First-principles data

[GGA-PBEsol] Ru3RhAl4 (I4/mmm, tetragonal): bulk modulus = 219 GPa
[HSE12s] Cr4GeSe8 (R-3m, rhombohedral), Pb_{Cr} center (site 2 of 2), 1 in every 8 substituted: net μ_spin per cell = 18.05 Bohr magnetons, max. atomic spin moment m_s = 3.321 Bohr magnetons
[HSE06 hybrid DFT] ordered Cd0.8Hg0.2Te (I-4m2, tetragonal): formation enthalpy = -0.53 eV per atom
[HSE06 hybrid DFT] Mn2GaGe (I4mm, tetragonal) (remark: doubtful: it includes the strain energy of another functional's geometry): formation enthalpy = 0.07 eV per atom
[GLLB-SC] HfZrS2Se2 (Pm), sheet, 1 layer: calculated band gap E_g = 1.69 eV
[SG4] LaRh3Ga2 (P6/mmm, hexagonal), Hg_{Ga} center, 5.56% Hg substitution (remark: doubtful): DOS near E_F (about ±0.4 eV) = 0.498 states/eV per atom
[r2SCAN meta-GGA] Rh3Ni (I4/mmm, tetragonal), (100) face, slab thickness = 7.4 Å (remark: doubtful): surface energy = 2.56 J/m2
[HSE06 hybrid DFT] Ti2Ir6B (P4/mmm, tetragonal), Ru_{Ir} center (13-fold site), 1 in every 24 substituted: DOS near E_F (about ±0.4 eV) = 0.261 states/eV per atom
[PET-OMat-S (machine-learned potential)] Hf2Ni2AlSb (I-42d, tetragonal): elastic tensor component C44 = 70.86 GPa, isotropic Poisson ratio (VRH) = 0.241, longitudinal acoustic velocity (polycrystalline average) = 4.935 km s⁻¹, transverse sound velocity v_t of the polycrystalline aggregate = 2.884 km s⁻¹, Θ_D (elastic) = 362.8 K
[r2SCAN meta-GGA] theta-TaN (P-6m2, hexagonal), Nb_{Ta} center, 12.5% Nb substitution: a = 2.942 Å, c = 2.888 Å, average distance from the dopant site to its 6 nearest neighbors = 2.239 Å, change in average atomic volume = 0.052 %
[BEEF-vdW] RuCu3Al8 (Pm-3m, cubic), Pd_{Cu} center, 1 in every 6 substituted: energy of substitution = -1.20 eV
[AM05] HgZn2SSe2 (Pm), neutral O interstitial, 24-atom cell: calculated largest energy gap near the Fermi level = 0.878 eV, calculated ε(lowest unoccupied) − ε(highest occupied) = 0.878 eV
[EAM (force field)] Co2CuAl4 (I4/mmm, tetragonal): VRH shear modulus G = 31.96 GPa, E_VRH = 85.92 GPa, elastic tensor component C11 = 121.2 GPa, elastic tensor component C12 = 71.45 GPa, elastic tensor component C13 = 83.20 GPa, elastic tensor component C33 = 108.3 GPa
[GGA-PBEsol] BaTa2O6 (P4/mmm, tetragonal), neutral V_{Ta} center, 36-atom host supercell: net μ_spin per cell = 5 Bohr magnetons, max. atomic spin moment m_s = 0.929 Bohr magnetons
[SOGGA] LaVOSe2 (C2/m, monoclinic), Sn_{V} center (12-fold site), 1 in every 6 substituted (remark: doubtful: it includes the strain energy of another functional's geometry): energy of substitution = 1.44 eV
[r2SCAN meta-GGA] Sn3Sb2As (I4/mmm), (100) surface, 8.5 Å film: vacuum work function = 4.89 eV
[GGA-PBEsol] Ti3InS6 (R-3): calculated band gap E_g = 0.00 eV
[r2SCAN+rVV10] melilite-type Ba2FeGe2O7, Bi_{Ge} center, 1 in every 8 substituted: net μ_spin per cell = 17 Bohr magnetons, max. atomic spin moment m_s = 3.580 Bohr magnetons
[r2SCAN+rVV10] CaCr2HfO6 (R3, rhombohedral), neutral V_{Ca} center, 40-atom host supercell: net μ_spin per cell = 2 Bohr magnetons, max. atomic spin moment m_s = 2.529 Bohr magnetons
[B3LYP] ilmenite-type ZnGeO3, Nb_{Ge} center, 7.14% Nb substitution: calculated largest energy gap near the Fermi level = 3.367 eV, calculated ε(lowest unoccupied) − ε(highest occupied) = 1.074 eV, net μ_spin per cell = 1 Bohr magnetons, max. atomic spin moment m_s = 0.555 Bohr magnetons
[r2SCAN meta-GGA] Nb4AlSiC2 (P-6m2, hexagonal), (11-20) face, slab thickness = 6.3 Å: surface energy = 2.54 J/m2
[HSE12s] Hf3ZrN3 (R3m), (11-20) surface, 4.8 Å film (remark: doubtful: it includes the strain energy of another functional's geometry): surface energy = 2.52 J/m2
[DFT-LDA] FeCoNi3 (I4mm, tetragonal), (110) face, slab thickness = 5.2 Å: total magnetic moment per atom = 1.32 μB per atom
[HSE06 hybrid DFT] Sc2Fe3Cu (P63/mmc, hexagonal), (10-10) face, slab thickness = 4.2 Å (remark: doubtful: it includes the strain energy of another functional's geometry): surface energy = 1.51 J/m2